Simulation summary

Compound & Symmetry & System & Method & Result \\
\hline
stannite Cu2CdSnS4 & I-42m & Nb substituting for Cd, 1 in 4 & r²SCAN & lattice parameter a 5.653 angstrom; c lattice constant 10.70 angstrom; mean dopant-site bond length (CN = 4) 2.314 angstrom; relative variation of the volume per atom 0.722 % \\
HfAgCuIn & - & (110) film, about 14 Å thick, with Au for the outermost Ag & TM & theoretical E$_{gap}$ 0.0 eV \\
Cu1 Gd3 S7 Sn1 & #173 & neutral point defect V$_{\mathrm{Gd}}$, simulation box of 24 atoms & HSE & theoretical largest gap near E$_F$ 2.014 eV; theoretical highest occupied to lowest unoccupied eigenvalue gap 0.138 eV; total spin magnetic moment of the cell 34 μ_B; highest spin moment of any atom 6.873 μ_B \\
Mg3 Sr4 & #65 & - & DFT-LDA & near-Fermi-level density of states (DOS, window half-width ≈ 0.4 eV) 1.088 states/eV per atom \\